Calculated properties

[r2SCAN meta-GGA] Mg3Hf2In3 (space group Pmmm): shear modulus μ = 52 GPa, Young's modulus (Y) = 128 GPa
[r2SCAN meta-GGA] NbGeSb (space group P4/nmm), species: O2: energy released on O2 uptake = 7.26 eV per molecule, gravimetric O2 uptake in the first step = 11.1 %
[a hydrogen-like model (on r2SCAN+rVV10's band mass)] LuBi2O4Br (space group P4/mmm), Po_Bi (remark: a hydrogen-like estimate): distance of the deepest charge transition level from the closer band edge, calculated with HSE06 = 0.01 eV, dopant donor ionisation energy from the conduction-band edge calculated with HSE06 = 0.01 eV
[r2SCAN meta-GGA] Zr2BeAs (space group P2_1/m): net spin moment = 0.00 μB per atom
[r2SCAN meta-GGA] Au2RhIn (space group P4/mmm): shear modulus μ = 54 GPa, Young's modulus (Y) = 146 GPa
[GGA-PBEsol] UNiAs2 (space group P4/nmm): largest local moment = 1.49 μB, spontaneous magnetization = 0.00 T, spin polarization ratio at the Fermi energy (absolute value) = 0.00 %, E(lowest non-FM order) − E(FM) = -34 meV per magnetic atom
[r2SCAN meta-GGA] ordered Mg0.25Zn0.75O (space group Cm): ΔHf = -1.95 eV atom⁻¹
[r2SCAN+rVV10] Sc3Zr2Sb3 (space group P63/mcm): ΔHf = -0.94 eV atom⁻¹